r2SCAN predicts that In3 O2 Y6 (I4/mmm) has a bulk modulus of 70 GPa.
r2SCAN predicts that Mg2Ru2In (Cmmm) has a resistivity times mean free path along worst axis of 52.2 ×10⁻¹⁶ Ω m².